First-principles data

| formula | case | functional | remark | surface energy (mean of both faces, relative to the crystal and free NH3 and H2O at 0 K) [J/m2] | energy relative to the bulk monoclinic (P21/c) phase and free NH3 and H2O at 0 K [meV per cation] | energy of the crystal that it was cut from relative to the bulk monoclinic (P21/c) phase [meV per cation] | magnitude of the difference between its faces' vacuum levels [eV] |
|---|---|---|---|---|---|---|---|
| a free-standing (100) film of 6 cation layers cut from antipolar orthorhombic (Pbca) Hf0.5Zr0.5O2 | indexed on a 10.0 × 5.2 × 5.1 Å cell, Hf and Zr in alternate planes, with 1 × (3 O replaced by 2 N) on each face per 27 Å² cell | PBEsol on r²SCAN+rVV10 geometries | not checked against measurements | 4.58 | 1305.9 | 40.9 | 1.23 |